Simulation summary

We ran PBEsol on polar orthorhombic (Pca21) HfO2 with Mg on 6.25% of the cation sites and compensating vacancies on 3.12% of the O sites ((001)-oriented film, ε = +2% (biaxial), one Hf30Mg2O62 special quasirandom structure, monodomain, x1 along the long cell axis, x3 along P referenced to fluorite) (remark: not checked against measurements) and found that its out-of-plane d33,f of a substrate-clamped film is -3.93 pm/V.
We ran PBEsol on wurtzite AlN alloyed with B at 8.33% of the cation sites (single-domain (0001) epitaxial film, -3% biaxial strain, alloy modeled by one Al44B4N48 SQS) (remark: the same calculation in r2SCAN+rVV10 missed its lab check) and found that its out-of-plane d33,f of a substrate-clamped film is 1.96 pm/V.
We ran LDA on polar orthorhombic (Pca21) HfO2 with Ba on 3.12% of the cation sites and compensating vacancies on 1.56% of the O sites ((001)-oriented film, ε = +1% (biaxial), one Hf31BaO63 special quasirandom structure, monodomain, x1 along the long cell axis, x3 along P referenced to fluorite) (remark: not checked against measurements) and found that its out-of-plane d33,f of a substrate-clamped film is -4.84 pm/V.
When polar orthorhombic (Pca21) HfO2 ((011) film at -1% biaxial strain, single domain, axis 1 the long one and 3 along the polarization as counted from fluorite) is calculated with PBEsol (remark: not checked against measurements), the out-of-plane d33,f of a substrate-clamped film is -0.86 pm/V.
We ran r2SCAN on ZrO2 (Pca2₁) doped with Ce at 12.5% of the cation sublattice ((001)-oriented film, ε = 0% (biaxial), one Zr28Ce4O64 special quasirandom structure, monodomain, x1 along the long cell axis, x3 along P referenced to fluorite) (remark: not checked against measurements) and found that its out-of-plane d33,f of a substrate-clamped film is -4.27 pm/V.
We ran LDA on polar orthorhombic (Pca21) Hf0.5Zr0.5O2 with Zn on 3.12% of the cation sites and compensating vacancies on 1.56% of the O sites ((001) film at -2% biaxial strain, one quasi-random Zr16Hf15ZnO63 cell, single domain, axis 1 the long one and 3 along the polarization as counted from fluorite) (remark: not checked against measurements) and found that its out-of-plane d33,f of a substrate-clamped film is -2.30 pm/V.
We ran PBEsol on polar orthorhombic (Pca21) HfO2 with Al on 6.25% of the cation sites and compensating vacancies on 1.56% of the O sites ((001) film at +2% biaxial strain, one quasi-random Hf30Al2O63 cell, single domain, axis 1 the long one and 3 along the polarization as counted from fluorite) (remark: not checked against measurements) and found that its out-of-plane d33,f of a substrate-clamped film is -5.03 pm/V.
When wurtzite Al0.75Sc0.25N alloyed with Y at 16.7% of the cation sites (single-domain (0001) epitaxial film, +3% biaxial strain, alloy modeled by one Al28Sc12Y8N48 SQS) is calculated with PBEsol (remark: the same calculation in r2SCAN+rVV10 missed its lab check), the out-of-plane d33,f of a substrate-clamped film is 31.21 pm/V.
When wurtzite GaN with In on 33.3% of the cation sites ((0001) film at +2% biaxial strain, one quasi-random Ga32In16N48 cell, single domain) is calculated with LDA (remark: the same calculation in r2SCAN+rVV10 missed its lab check), the out-of-plane d33,f of a substrate-clamped film is 4.23 pm/V.
We ran PBEsol on polar orthorhombic (Pca21) ZrO2 with Er on 6.25% of the cation sites and compensating vacancies on 1.56% of the O sites ((001)-oriented film, ε = +2% (biaxial), one Zr30Er2O63 special quasirandom structure, monodomain, x1 along the long cell axis, x3 along P referenced to fluorite) (remark: not checked against measurements) and found that its out-of-plane d33,f of a substrate-clamped film is -6.05 pm/V.
When wurtzite Al0.75Sc0.25N doped with Hf (6.25% of cation sites), charge-compensated by cation vacancies (2.08% of cation sites) (single-domain (0001) epitaxial film, -3% biaxial strain, alloy modeled by one Al32Sc12Hf3N48 SQS) is calculated with PBEsol (remark: the same calculation in r2SCAN+rVV10 missed its lab check), the out-of-plane d33,f of a substrate-clamped film is 8.02 pm/V.
When polar orthorhombic (Pca21) Hf0.5Zr0.5O2 with Al on 12.5% of the cation sites, Ce on 6.25% of the cation sites and compensating vacancies on 3.12% of the O sites (stress-free, one quasi-random Hf13Zr13Al4Ce2O62 cell, single domain, axis 1 the long one and 3 along the polarization as counted from fluorite) is calculated with r2SCAN+rVV10 (remark: not checked against measurements), the d33,f of a substrate-clamped film along the c axis is -6.18 pm/V.
When substoichiometric polar Pca2_1 Hf0.5Zr0.5O2 with uncompensated oxygen vacancies occupying 3.12% of the O sublattice ((111)-oriented film, ε = +2% (biaxial), one Hf16Zr16O62 special quasirandom structure, monodomain, x1 along the long cell axis, x3 along P referenced to fluorite) is calculated with LDA (remark: not checked against measurements), the out-of-plane d33,f of a substrate-clamped film is -1.19 pm/V.
When wurtzite GaN with Sc on 33.3% of the cation sites ((0001) film at -3% biaxial strain, one quasi-random Ga32Sc16N48 cell, single domain) is calculated with r2SCAN+rVV10 (remark: this method missed its lab check), the out-of-plane d33,f of a substrate-clamped film is 2.60 pm/V.
When polar orthorhombic (Pca21) HfO2 with Be on 3.12% of the cation sites and compensating vacancies on 1.56% of the O sites ((001)-oriented film, ε = -2% (biaxial), one Hf31BeO63 special quasirandom structure, monodomain, x1 along the long cell axis, x3 along P referenced to fluorite) is calculated with LDA (remark: not checked against measurements), the out-of-plane d33,f of a substrate-clamped film is -3.44 pm/V.
We ran r2SCAN+rVV10 on wurtzite-structure AlN containing 8.33 at.% magnesium and 8.33 at.% hafnium relative to total cations (single-domain (0001) epitaxial film, +2% biaxial strain, alloy modeled by one Al40Mg4Hf4N48 SQS) (remark: this method missed its lab check) and found that its out-of-plane d33,f of a substrate-clamped film is 9.91 pm/V.
When substoichiometric polar Pca2_1 HfO2 with uncompensated oxygen vacancies occupying 1.56% of the O sublattice ((001) film, biaxial misfit strain 0%, Hf32O63 computational cell, one domain, axis 1 longest, P defined relative to fluorite and pointing along axis 3) is calculated with r2SCAN (remark: not checked against measurements), the out-of-plane d33,f of a substrate-clamped film is -3.49 pm/V.
When polar orthorhombic (Pca21) ZrO2 with N on 3.12% of the anion sites and compensating vacancies on 1.56% of the O sites ((111) film at 0% biaxial strain, Zr32O61N2 cell, single domain, axis 1 the long one and 3 along the polarization as counted from fluorite) is calculated with r2SCAN (remark: not checked against measurements), the out-of-plane d33,f of a substrate-clamped film is -1.98 pm/V.
When polar orthorhombic (Pca21) Hf0.5Zr0.5O2 with Sr on 3.12% of the cation sites and compensating vacancies on 1.56% of the O sites ((111)-oriented film, ε = -3% (biaxial), one Zr16Hf15SrO63 special quasirandom structure, monodomain, x1 along the long cell axis, x3 along P referenced to fluorite) is calculated with LDA (remark: not checked against measurements), the out-of-plane d33,f of a substrate-clamped film is -5.37 pm/V.
When wurtzite Al0.75Sc0.25N alloyed with La at 8.33% of the cation sites (single-domain (0001) epitaxial film, -1% biaxial strain, alloy modeled by one Al32Sc12La4N48 SQS) is calculated with LDA (remark: the same calculation in r2SCAN+rVV10 missed its lab check), the out-of-plane d33,f of a substrate-clamped film is 9.89 pm/V.
We ran r2SCAN on wurtzite AlN alloyed with Sc at 25% of the cation sites (single-domain (0001) epitaxial film, +1% biaxial strain, alloy modeled by one Al36Sc12N48 SQS) (remark: not checked against measurements) and found that its out-of-plane d33,f of a substrate-clamped film is 10.96 pm/V.
When polar orthorhombic (Pca21) Hf0.5Zr0.5O2 with Mg on 3.12% of the cation sites and compensating vacancies on 1.56% of the O sites ((001) film at 0% biaxial strain, one quasi-random Zr16Hf15MgO63 cell, single domain, axis 1 the long one and 3 along the polarization as counted from fluorite) is calculated with r2SCAN (remark: not checked against measurements), the out-of-plane d33,f of a substrate-clamped film is -3.11 pm/V.
We ran r2SCAN+rVV10 on wurtzite AlN alloyed with Sc at 45.8% of the cation sites (cell and ions relaxed to zero stress, one Al26Sc22N48 SQS cell, single ferroelectric domain) (remark: functionals disagree widely) and found that its d33,f of a substrate-clamped film along the c axis is 23.97 pm/V.
We ran HSE06 on Hf0.5Zr0.5O2 (Pca2₁) doped with Ge at 9.38% of the cation sublattice (unstressed, one Zr15Hf14Ge3O64 special quasi-random structure, single-domain, long axis labelled 1, positive 3 along the polarization relative to the fluorite parent phase) (remark: not checked against measurements; the polar phase is strongly distorted) and found that its d33,f of a substrate-clamped film along the c axis is -8.35 pm/V.
When wurtzite Al0.75Sc0.25N alloyed with Y at 8.33% of the cation sites (single-domain (0001) epitaxial film, +3% biaxial strain, alloy modeled by one Al32Sc12Y4N48 SQS) is calculated with LDA (remark: the same calculation in r2SCAN+rVV10 missed its lab check), the out-of-plane d33,f of a substrate-clamped film is 26.17 pm/V.
When polar orthorhombic (Pca21) Hf0.5Zr0.5O2 with Ba on 6.25% of the cation sites and compensating vacancies on 3.12% of the O sites ((111)-oriented film, ε = -2% (biaxial), one Hf15Zr15Ba2O62 special quasirandom structure, monodomain, x1 along the long cell axis, x3 along P referenced to fluorite) is calculated with r2SCAN (remark: not checked against measurements), the out-of-plane d33,f of a substrate-clamped film is -11.79 pm/V.
We ran LDA on polar orthorhombic (Pca21) Hf0.5Zr0.5O2 with Y on 12.5% of the cation sites and compensating vacancies on 3.12% of the O sites ((111)-oriented film, ε = -2% (biaxial), one Hf14Zr14Y4O62 special quasirandom structure, monodomain, x1 along the long cell axis, x3 along P referenced to fluorite) (remark: not checked against measurements) and found that its out-of-plane d33,f of a substrate-clamped film is -1.98 pm/V.
When polar orthorhombic (Pca21) HfO2 with Ca on 3.12% of the cation sites and compensating vacancies on 1.56% of the O sites ((001)-oriented film, ε = -3% (biaxial), one Hf31CaO63 special quasirandom structure, monodomain, x1 along the long cell axis, x3 along P referenced to fluorite) is calculated with LDA (remark: not checked against measurements; functionals disagree widely), the out-of-plane d33,f of a substrate-clamped film is -1.31 pm/V.
We ran LDA on wurtzite GaN alloyed with Y at 8.33% of the cation sites (single-domain (0001) epitaxial film, -1% biaxial strain, alloy modeled by one Ga44Y4N48 SQS) (remark: the same calculation in r2SCAN+rVV10 missed its lab check) and found that its out-of-plane d33,f of a substrate-clamped film is 2.83 pm/V.
When polar orthorhombic (Pca21) HfO2 with uncompensated vacancies on 3.12% of the O sites ((111) film at -2% biaxial strain, Hf32O62 cell, single domain, axis 1 the long one and 3 along the polarization as counted from fluorite) is calculated with r2SCAN (remark: not checked against measurements), the out-of-plane d33,f of a substrate-clamped film is -2.50 pm/V.
We ran PBEsol on polar orthorhombic (Pca21) ZrO2 with Mg on 3.12% of the cation sites and compensating vacancies on 1.56% of the O sites ((001)-oriented film, ε = -2% (biaxial), one Zr31MgO63 special quasirandom structure, monodomain, x1 along the long cell axis, x3 along P referenced to fluorite) (remark: not checked against measurements; functionals disagree widely) and found that its out-of-plane d33,f of a substrate-clamped film is -1.71 pm/V.
We ran r2SCAN+rVV10 on polar orthorhombic (Pca21) HfO2 with Nd on 6.25% of the cation sites and compensating vacancies on 1.56% of the O sites ((111) film at +2% biaxial strain, one quasi-random Hf30Nd2O63 cell, single domain, axis 1 the long one and 3 along the polarization as counted from fluorite) (remark: not checked against measurements) and found that its out-of-plane d33,f of a substrate-clamped film is -1.38 pm/V.